DFT results

At the r2SCAN + Boltzmann transport with a constant mean free path level, BaPd2Bi2 (space group P2_1/m) (r2SCAN-relaxed structure, b < a < c) (remark: not checked against measurements; without dispersion, so weakly bound layers or chains may lie too far apart) shows an orbital contribution to the transverse MR ratio (3-axis avg., B·λ = 100 T·nm) of 3.3 %, an orbital contribution to the transverse MR ratio (3-axis avg., B·λ = 1000 T·nm) of 64 %, a longitudinal orbital MR ratio [ρ(B) − ρ(0)]/ρ(0) at Bℓ = 100 T nm, three-axis mean of 1.7 % and a longitudinal orbital MR ratio [ρ(B) − ρ(0)]/ρ(0) at Bℓ = 1000 T nm, three-axis mean of 22 %.

At the r2SCAN with HSE06 band edges level, interstitial Ni in monoclinic HfO2 (space group P21/c) (in the growth that favours it most, with chemical potentials relative to the elements of 0 eV for Ni) (remark: a lower state may be missing; an unsure finite-size correction; not checked against measurements) shows a defect formation energy at the valence band maximum (q = +4) of -3.37 eV.

According to r2SCAN meta-GGA, a Ga atom (with a share of the trapped electrons; neighbours O at 1.88, 1.91 and 2.07 Å; nearest metal In at 2.81 Å; 1.28 Å from the defect) at an O vacancy (charge 0; the missing O was bonded to 1 In and 3 Ga; nearest metals Ga at 1.3 Å, In at 2.2 Å, Ga at 2.4 Å, Ga at 3.0 Å and In at 3.5 Å) in amorphous In-Ga oxide (In:Ga = 1:5) (remark: not checked against measurements; a learned potential made the glass; with the core hole its sign may differ) has a Ga 1s binding energy shift in the initial-state approximation, relative to the Ga mean in the pristine film of 0.10 eV and an initial-state Ga 1s core-level shift (CLS) from the same atom's binding energy in the pristine structure of -0.03 eV.

At the ωB97M-V/SMD//B3LYP-D4 with 12 explicit outer waters level, the aqueous half-reaction [Ru(C6H5N3)(H2O)5]³⁺ + e⁻ ⇌ [Ru(C6H5N3)(H2O)5]²⁺ (ligand, in any protonation state: benzotriazole) (remark: the method's mean absolute error on like measurements is 0.19 V; a structure keeps a stray imaginary mode) shows an E°_red (vs. SHE) of 0.44 V.

According to scalar-relativistic LDA, a pair of neutral Rh and I atoms in vacuum (pair energy minus the sum of the isolated-atom energies, lowest state found) (remark: not checked against measurements) has an interatomic potential at 0.35 Å of 8940.9 eV, an interatomic potential at 0.4 Å of 6175.8 eV, an interatomic potential at 0.45 Å of 4465.7 eV, an interatomic potential at 0.5 Å of 3320.4 eV, an interatomic potential at 0.6 Å of 1886.3 eV and an interatomic potential at 0.7 Å of 1085.1 eV.

According to HSE06 on r2SCAN geometries, a Zn atom (neighbours O at 1.92, 1.93, 1.99 and 2.08 Å; nearest metal Zn at 2.84 Å; 4.91 Å from the defect) at an O vacancy holding one H (charge 0; as H on metal; the missing O was bonded to 1 Ga and 3 Zn; nearest metals Ga at 1.8 Å, Zn at 1.9 Å, Zn at 2.4 Å, Zn at 2.7 Å and Ga at 2.9 Å) in amorphous In-Ga-Zn oxide (In:Ga:Zn = 1:3:6) (remark: a learned potential made the glass; it may ionize in a larger cell; this form is never the stable one in HSE06) has a s-projected atomic spin population (PAW sphere) of 0.005 electrons, a p-projected spin density integrated over the atomic PAW sphere of 0.004 electrons and a net spin of d character in the atom's projector augmented-wave sphere of 0.001 electrons.

At the RPBE on rescaled r2SCAN geometries level, a freestanding 1.12-nm-thick (110)-oriented thin film of Mo (space group Im-3m) (5 atomic layers thick, top surface covered by an ordered nitrogen overlayer at 7.1 atoms nm⁻², T = 300 K, current ∥ [001]) (remark: not checked against measurements) shows a ballistic Landauer conductance per width of 11.9 G₀/nm, a specific ballistic conductance Gb/A of 0.819 ×10¹⁵ S/m², a bulk-normalized ballistic conductance per area of 0.657, a bulk-normalized conductivity (CRTA, same τ as bulk) of 0.461 and a ballistic conductance ratio G/G_clean (same crystallographic direction) of 0.600.

At the binary-encounter-Bethe (BEB) theory on Hartree-Fock orbitals with an ωB97M-V threshold level, gaseous SiF(OH)2 (name: fluorodihydroxosilicon) (remark: not checked against measurements) shows a total ionisation cross section σ_ion for 10 eV electrons of 0.106 Å², a total ionisation cross section σ_ion for 12 eV electrons of 0.287 Å², a total ionisation cross section σ_ion for 15 eV electrons of 0.538 Å², a total ionisation cross section σ_ion for 20 eV electrons of 1.51 Å², a total ionisation cross section σ_ion for 30 eV electrons of 3.64 Å² and a total ionisation cross section σ_ion for 50 eV electrons of 5.76 Å².

At the HSE06 on r2SCAN geometries level, a Zn atom (bonded to 5 O at 1.88 to 2.47 Å) in amorphous InGaZnO4 generated with a cooling rate of 3 K/ps (pristine, quenched model 3) (remark: such values missed their lab check; a learned potential made the glass) shows a nuclear quadrupole coupling constant C_Q of ⁶⁷Zn of -28.0 MHz.

At the scalar-relativistic r2SCAN level, a pair of neutral He and B atoms in vacuum (lowest-energy electronic solution found) shows a HOMO energy at 0.6 Å of -5.80 eV, a HOMO energy at 0.7 Å of -5.63 eV, a HOMO energy at 0.8 Å of -5.49 eV, a HOMO energy at 0.9 Å of -5.36 eV, a HOMO energy at 1 Å of -5.13 eV and a HOMO energy at 1.1 Å of -4.92 eV.

According to HSE06 on r2SCAN+rVV10 geometries, Ce-doped antipolar orthorhombic Pbca ZrO2 with 18.8% of the cation sites occupied by Ce (σ = 0, single SQS configuration, Zr26Ce6O64) (remark: not checked against measurements) has a calculated band gap (counting any defect levels) of 3.89 eV.

According to r2SCAN on r2SCAN+rVV10 geometries, the adsorbed product of the step O-Hf(NEtMe)3* + H2O → O-Hf(NEtMe)2(OH)* + HNEtMe (earlier: Hf(NEtMe)4 binds at O-H and loses NEtMe as HNEtMe) on hydroxylated α-Al2O3(0001), with 15.3 bridging OH per nm² (coverage 0.73 per nm²) (remark: the product may have lower forms) has a change in the vacuum energy level from the adsorbate-free to the adsorbate-covered surface of 0.49 eV.